First-principles data

Task: estimate the PBE result for a (001) thin film of In2 Ni3 Sb2 (≈10-Å-thick layer with the outermost Ni substituted by Cu, indices in the ordered crystal's lattice basis).
Answer: workfunction 4.40 eV

Task: estimate the r2SCAN+rVV10 result for a nanosheet of ordered HfSe₀.₂₅S₀.₇₅Te (P3m1, trigonal) (1L).
Answer: workfunction 4.73 eV

Task: estimate the PBE result for ordered Hf₀.₅Ti₀.₅B (100) (Pmn2₁, orthorhombic) (d_slab = 6.2 Å).
Answer: workfunction 3.79 eV

Q: What does PBE give for rock-salt tin selenide (110) (Fm-3m, cubic) (d_slab = 18.9 Å) (remark: doubtful)?
A: The workfunction is 4.16 eV.
Measurements on SnSe (Pnma) find a work function of 3.9 eV.

Q: What does WC give for ordered Ga₀.₅Al₀.₅Sb (010) (Cm, monoclinic) (d_slab = 11.0 Å)?
A: The workfunction is 4.29 eV.

Task: estimate the PBEsol result for iron arsenic sulfide (001) (P2₁/c, monoclinic) (d_slab = 8.0 Å) (remark: doubtful).
Answer: workfunction 4.95 eV

Task: estimate the r²SCAN result for titanium diantimonide (101) (I4/mcm, tetragonal) (d_slab = 4.3 Å).
Answer: workfunction 4.58 eV

Q: What does PBE give for Ir1 Si2 Ti1 (010) (P2₁/m, monoclinic) (d_slab = 4.0 Å)?
A: The workfunction is 4.84 eV.

Q: What does revPBE give for the (001) surface of C54 TiGe2 (Fddd) (8.8 Å film)?
A: The workfunction is 3.75 eV.

Q: What does LDA give for a nanosheet of Se1 Te1 Ti1 (P3m1, trigonal) (1L)?
A: The workfunction is 5.07 eV.

Q: What does LDA give for a nanosheet of O1-cobalt dioxide (4L)?
A: The workfunction is 7.94 eV.

Q: What does r2SCAN+SOC give for Cu1 Hf1 Zr1 (100) (I4mm, tetragonal) (d_slab = 4.7 Å)?
A: The workfunction is 3.55 eV.

Q: What does LDA give for a nanosheet of Nb1 S8 W3 (Cm, monoclinic) (1L)?
A: The workfunction is 5.96 eV.

Task: estimate the PBE result for Ag1 Bi1 O1 Te1 (100) (P4/nmm, tetragonal) (d_slab = 6.1 Å) (remark: doubtful).
Answer: workfunction 3.71 eV

Q: What does PBEsol give for a (001) thin film of nickel (approximately 9 Å thick)?
A: The workfunction is 5.07 eV.

Task: estimate the PBEsol result for the (111) surface of L12 TiZn3 (Pm-3m) (13.4 Å film).
Answer: workfunction 3.99 eV